Calculated properties

Within r2SCAN meta-GGA, a neutral vacant oxygen site (Va$_{O}$) in monoclinic Ti$_3$GeO$_8$ (P2/m, #10) (oxygen chemical potential at its upper limit) is found to have an E$_f$ of 4.78 eV.